Calculated properties

Calculations on the (100) surface of CaLa2O4 (Cmce) with r2SCAN yield a specific surface energy of 0.51 J/m².
Calculations on a (11-26)-oriented surface of ordered Cd0.8Zn0.2Te (R3m) with r²SCAN+rVV10 yield a specific surface energy of 0.51 J/m².
With r2SCAN, we obtain for a (109)-oriented surface of Nb8 V1 (I4/mmm) a specific surface energy of 2.20 J/m².
With r2SCAN, we obtain for a (015)-oriented surface of C2 In1 V5 (Immm) a specific surface energy of 2.25 J/m².
Calculations on a (010)-oriented surface of Sb4 Sc5 Se1 (Immm) with r²SCAN+rVV10 yield a specific surface energy of 0.69 J/m².
With r2SCAN, we obtain for a (131)-oriented surface of Mo3 N2 (C2/m) a specific surface energy of 2.23 J/m².
Calculations on the (12-32) surface of CsLi6NbO6 (R-3m) with r2SCAN yield a specific surface energy of 0.65 J/m².
With r2SCAN, we obtain for a (105)-oriented surface of B2 Co2 La1 (I4/mmm) (without spin polarization) a specific surface energy of 1.94 J/m².
With r2SCAN, we obtain for a (010)-oriented surface of ordered In0.5Al0.5N (Pna2_1) a specific surface energy of 1.95 J/m².
With r2SCAN, we obtain for a (100)-oriented surface of wurtz-stannite Cu2ZnGeTe4 a specific surface energy of 0.37 J/m².
Calculations on a (211)-oriented surface of Bi1 Ga2 Se4 (P4/nnc) with r²SCAN+rVV10 yield a specific surface energy of 0.46 J/m².
Calculations on a (0001)-oriented surface of Ge2 Mn1 Te4 (R-3m) with r2SCAN yield a specific surface energy of 0.05 J/m².